Computed values

Compound & Symmetry & Theory & g(E$_F$) [per eV per atom] \\
\hline
La5Ge2C2 & Pbam & r2SCAN & 0.18 \\